DFT results

crystal & space group & method & remark & net spin moment [μB/atom] \\
\hline
triclinic TcSi$_7$O$_{16}$ & P1 & r2SCAN0 & the magnetic order is undecided & 0.12 \\
tetragonal LaPd$_2$GaSi & P4/nmm & r2SCAN & - & 0.00 \\
trigonal BaCd$_2$V$_2$O$_8$ & P$\bar{3}$ & r2SCAN+U & - & 0.00 \\
tetragonal Be$_8$AlSn$_7$As$_{16}$ & I$\bar{4}$ & r2SCANh & - & 0.00 \\
trigonal MgGe$_4$O$_9$ & P321 & r2SCAN & - & 0.00 \\
Ti15WO32 & P-4m2 & r2SCANh & the magnetic order is undecided & 0.03 \\
monoclinic GaAl$_{31}$Ge$_{16}$Te$_{16}$ & P2 & HSEsol & - & 0.00 \\
triclinic BaSr$_7$Cr$_8$O$_{32}$ & P1 & r2SCAN & - & 0.00 \\
Mg3WO6 & R-3 & r2SCAN+U & - & 0.00 \\
MnFe2Sn3 & Cmmm & r2SCAN & - & 1.26 \\
tetragonal PaRu$_2$Al & P4/mmm & r2SCAN & - & 0.00 \\
MnMo3Sb4O4F36 & P1 & r2SCAN+U+rVV10 & the magnetic order is undecided & 0.02 \\
orthorhombic Sr$_2$CuGa$_3$ & Fmmm & r2SCAN & - & 0.00 \\
monoclinic K$_2$ZnBr$_3$Cl & P2$_1$/m & r2SCAN+rVV10 & - & 0.00 \\
tetragonal YHfN$_2$ & I4$_1$/amd & r2SCAN & - & 0.00 \\
cubic Y$_4$As$_3$ & I$\bar{4}$3d & revTPSS & - & 0.00 \\
3R-TaSe2 & R3m & r2SCAN+rVV10 & - & 0.00 \\
BaIr3Ge2 & P6/mmm & r2SCAN & - & 0.00 \\
cubic In$_3$GaP$_4$ & P$\bar{4}$3m & r2SCAN+rVV10 & - & 0.00 \\
TlSe-type TlInS2 & I4/mcm & r2SCAN & - & 0.00 \\
tetragonal MgCd$_2$Te$_3$ & I$\bar{4}$m2 & r2SCAN+rVV10 & - & 0.00 \\
trigonal BaGaSiH & P3m1 & r2SCAN & - & 0.00 \\
tetragonal Sm$_2$PbO & P4/nmm & r2SCAN & 4f moments left out & 0.00 \\
LuBi16Sc15O48 & R3 & r2SCANh & - & 0.00 \\
tetragonal V$_3$B$_2$ & P4/mbm & r2SCAN & - & 0.00 \\
SnSb12O20 & I23 & r2SCAN & - & 0.00 \\
rhombohedral Nb$_3$Mo$_3$SnSi & R3 & r2SCAN & - & 0.00 \\
YNi4Sb2 & P42/mnm & r2SCAN & - & 0.00 \\
rhombohedral K$_3$Mn$_2$O$_8$ & R$\bar{3}$m & r2SCAN+U & the magnetic order is undecided & 0.08 \\
Nd3Cu4Sn4 & Immm & r2SCAN & 4f moments left out & 0.00 \\
rhombohedral NaPb$_2$BiO$_6$ & R3 & HSE06 & - & 0.00 \\
Na6Ge2Se7 & C2/c & r2SCAN+rVV10 & - & 0.00 \\